- Na4P2Se6 [P2_1/c]: DFT-HSE06 theoretical direct gap Eg^dir 2.88 eV, theoretical electronic band gap Eg with SOC included 2.81 eV
- lead zirconium titanium oxide (Pb4ZrTiO12) [Cmmm]: r²SCAN+rVV10 formation energy from the elements -1.83 eV/atom
- Hf2SnN MAX phase [P63/mmc]: DFT-r2SCAN bulk modulus 161 GPa
- strontium germanide (Sr5Ge3) [I4/mcm]: DFT-r2SCAN bulk modulus 32 GPa
- iridium platinum zinc silicide (IrPt6ZnSi4) [P-43m]: OFR2 crystal density 13.99 g/cm³, DOS(EF) 0.28 per eV per atom
- potassium copper titanium sulfide (K2Cu2TiS4) [P4_2/mcm]: the study of doping limits (r²SCAN, against HSE06's band edges) n-type doping limit below the conduction band minimum 0.52 eV
- NaKGe2O3 [R32]: DFT-r2SCAN bulk modulus 38 GPa
- Mg2CuIn8 intermetallic [P4/mmm], (113)-oriented surface: DFT-r2SCAN surface formation energy 0.44 J m-2